Simulation summary

Crystal; Symmetry; Functional; Remark; Enthalpy of formation [eV atom⁻¹]; experiment
monoclinic Y2Pt2Ga3; C2/m, monoclinic; GGA-PBEsol; -; -0.96; -
cubic Ca2ZnGe; Fm-3m, cubic; r²SCAN; -; -0.49; -
anatase-type SnO2; I41/amd; vdW-DF-cx; doubtful: it includes the strain energy of another functional's geometry; -1.78; SnO2 (rutile, P42/mnm): formation enthalpy -138.8 kcal/mol
Pb5MgSe3Te3; P3m1; GGA-PBEsol; -; -0.53; -
monoclinic CuHg2InSe4; Cm, monoclinic; r²SCAN; -; -0.38; -
cubic Mg2SnSe4; Fd-3m, cubic; r²SCAN; -; -0.97; -
TiW2Se4Te2; P3m1; PET-MAD-S 1.6 (machine-learned potential); doubtful: it includes the strain energy of another functional's geometry; -0.59; -
cubic NbRh2Al; Fm-3m, cubic; RPA@r2SCAN; -; -0.63; -